{"formula": "Pd2Si2Zr", "sg": "I4/mmm", "xc": "r2SCAN", "D_calc [g cm⁻³]": 7.57, "energy relative to the most stable decomposition products [meV atom⁻¹]": 15, "cohesive energy [eV per atom]": 5.46, "Fermi-level density of states [per eV per atom]": 0.46}
{"formula": "C6ClFPb", "sg": "P1", "xc": "r2SCAN", "D_calc [g cm⁻³]": 4.20, "energy relative to the most stable decomposition products [meV atom⁻¹]": 55, "cohesive energy [eV per atom]": 6.25}
{"formula": "BeHfIr", "sg": "P-62m", "xc": "r2SCAN", "D_calc [g cm⁻³]": 14.94, "energy relative to the most stable decomposition products [meV atom⁻¹]": -79, "cohesive energy [eV per atom]": 6.65, "Fermi-level density of states [per eV per atom]": 0.45}
{"formula": "Sillén X1 phase BaBiBrO2", "xc": "vdW-DF3-opt2", "D_calc [g cm⁻³]": 6.66, "energy relative to the most stable decomposition products [meV atom⁻¹]": -102}
{"formula": "Al3Ga3N2O6", "sg": "R-3m", "xc": "r2SCAN", "D_calc [g cm⁻³]": 5.12, "energy relative to the most stable decomposition products [meV atom⁻¹]": 124, "cohesive energy [eV per atom]": 5.49}
{"formula": "Cu3HfLiS4", "sg": "P-43m", "xc": "PBE", "D_calc [g cm⁻³]": 4.71, "energy relative to the most stable decomposition products [meV atom⁻¹]": 4, "cohesive energy [eV per atom]": 4.25}
{"formula": "titanium monoxide", "sg": "Fm-3m", "xc": "PBE", "D_calc [g cm⁻³]": 5.41, "cohesive energy [eV per atom]": 6.48, "Fermi-level density of states [per eV per atom]": 0.63, "expt.": "density = 4.93 g/cm³ (NaCl structure, about 16% of lattice sites vacant), cohesive energy = 6.42 eV per atom (cubic, atomization enthalpy at 298 K, thermochemical cycle)"}
{"formula": "Be2CrF6", "sg": "I4/m", "xc": "r2SCAN+U", "D_calc [g cm⁻³]": 2.35, "energy relative to the most stable decomposition products [meV atom⁻¹]": 67}
{"formula": "tetragonal CrF3Rb perovskite", "sg": "I4/mcm", "xc": "r2SCAN+U+rVV10", "D_calc [g cm⁻³]": 4.31, "energy relative to the most stable decomposition products [meV atom⁻¹]": 33}
{"formula": "Cs2NiSe4", "sg": "C2/m", "xc": "r2SCAN+rVV10", "D_calc [g cm⁻³]": 4.76, "energy relative to the most stable decomposition products [meV atom⁻¹]": 12, "cohesive energy [eV per atom]": 3.29}
{"formula": "LaNiO4Sr", "sg": "Cmmm", "xc": "r2SCAN", "D_calc [g cm⁻³]": 6.40, "energy relative to the most stable decomposition products [meV atom⁻¹]": -21, "cohesive energy [eV per atom]": 5.77}
{"formula": "AuBrI2Rb", "sg": "C2/m", "xc": "r2SCAN+rVV10", "D_calc [g cm⁻³]": 5.54, "energy relative to the most stable decomposition products [meV atom⁻¹]": -1, "cohesive energy [eV per atom]": 2.63}
{"formula": "BiDy2PbPd4", "sg": "P4/mmm", "xc": "r2SCAN", "D_calc [g cm⁻³]": 12.01, "energy relative to the most stable decomposition products [meV atom⁻¹]": 98, "Fermi-level density of states [per eV per atom]": 0.41}
{"formula": "O7Si2Ti2", "sg": "C2/m", "xc": "r2SCAN", "D_calc [g cm⁻³]": 3.62, "energy relative to the most stable decomposition products [meV atom⁻¹]": 42, "cohesive energy [eV per atom]": 6.55}
{"formula": "Al2Ni", "sg": "Pnma", "xc": "r2SCAN", "D_calc [g cm⁻³]": 4.76, "energy relative to the most stable decomposition products [meV atom⁻¹]": 69, "cohesive energy [eV per atom]": 4.41, "Fermi-level density of states [per eV per atom]": 0.24}
{"formula": "Cl4CrNa2", "sg": "P21/c", "xc": "r2SCAN+rVV10", "D_calc [g cm⁻³]": 2.60, "energy relative to the most stable decomposition products [meV atom⁻¹]": 7, "cohesive energy [eV per atom]": 3.45}
{"formula": "CsTaSe6", "sg": "C2", "xc": "r2SCAN+rVV10", "D_calc [g cm⁻³]": 5.29, "cohesive energy [eV per atom]": 3.85}
{"formula": "Cu2O4Pb", "sg": "I41/a", "xc": "r2SCAN", "D_calc [g cm⁻³]": 8.65, "Fermi-level density of states [per eV per atom]": 0.10}
{"formula": "B3C5La2", "sg": "Amm2", "xc": "r2SCAN", "D_calc [g cm⁻³]": 5.39, "energy relative to the most stable decomposition products [meV atom⁻¹]": 99, "cohesive energy [eV per atom]": 6.79, "Fermi-level density of states [per eV per atom]": 0.24}
{"formula": "Ac2NiO6Ti", "sg": "R-3", "xc": "r2SCAN", "D_calc [g cm⁻³]": 8.67, "energy relative to the most stable decomposition products [meV atom⁻¹]": -52, "cohesive energy [eV per atom]": 6.55}
{"formula": "Tl4YAgTe4", "sg": "P21/m", "xc": "r2SCAN+rVV10", "D_calc [g cm⁻³]": 7.62, "cohesive energy [eV per atom]": 3.32}
{"formula": "H2Mn2V", "sg": "C2/m", "xc": "r2SCAN", "D_calc [g cm⁻³]": 5.94, "energy relative to the most stable decomposition products [meV atom⁻¹]": 37, "cohesive energy [eV per atom]": 3.29, "Fermi-level density of states [per eV per atom]": 0.38}
{"formula": "CoInNi4", "sg": "F-43m", "xc": "r2SCAN", "D_calc [g cm⁻³]": 9.15, "energy relative to the most stable decomposition products [meV atom⁻¹]": 173, "cohesive energy [eV per atom]": 4.20, "Fermi-level density of states [per eV per atom]": 0.85}
{"formula": "BaGa2Ir2", "sg": "I4/mmm", "case": "spin polarization neglected", "xc": "r2SCAN", "D_calc [g cm⁻³]": 10.68, "cohesive energy [eV per atom]": 4.97, "Fermi-level density of states [per eV per atom]": 0.22}
{"formula": "OsSiV", "sg": "Pnma", "xc": "r2SCAN", "D_calc [g cm⁻³]": 10.75, "energy relative to the most stable decomposition products [meV atom⁻¹]": 35, "cohesive energy [eV per atom]": 6.29, "Fermi-level density of states [per eV per atom]": 0.32}
{"formula": "CaNa2O4Ti", "sg": "Pmn21", "xc": "r2SCAN+U", "D_calc [g cm⁻³]": 2.83, "energy relative to the most stable decomposition products [meV atom⁻¹]": 47}
{"formula": "Ca3Fe2MnO8", "sg": "Pmn21", "xc": "r2SCAN", "D_calc [g cm⁻³]": 4.25, "energy relative to the most stable decomposition products [meV atom⁻¹]": -6, "cohesive energy [eV per atom]": 5.47}
{"formula": "AlAu4", "sg": "P-421c", "xc": "r2SCAN", "D_calc [g cm⁻³]": 15.49, "energy relative to the most stable decomposition products [meV atom⁻¹]": 60, "cohesive energy [eV per atom]": 3.61, "Fermi-level density of states [per eV per atom]": 0.34, "expt.": "AlAu4 (cubic, P4132): density = 16.2 g/cm³"}
{"formula": "NaRbS2Sn", "sg": "Pnma", "xc": "r2SCAN+rVV10", "D_calc [g cm⁻³]": 3.31, "energy relative to the most stable decomposition products [meV atom⁻¹]": 19, "cohesive energy [eV per atom]": 3.39}
{"formula": "F6FeNaNi", "sg": "R3", "xc": "PBE", "D_calc [g cm⁻³]": 3.55, "energy relative to the most stable decomposition products [meV atom⁻¹]": 14, "cohesive energy [eV per atom]": 4.13}
{"formula": "Zr2WCo3", "sg": "R-3m", "xc": "r2SCAN", "D_calc [g cm⁻³]": 9.97, "cohesive energy [eV per atom]": 5.72, "Fermi-level density of states [per eV per atom]": 0.72}
{"formula": "HgS5Sr4", "sg": "C2/m", "case": "spin polarization neglected", "xc": "r2SCAN", "D_calc [g cm⁻³]": 4.27, "cohesive energy [eV per atom]": 4.24}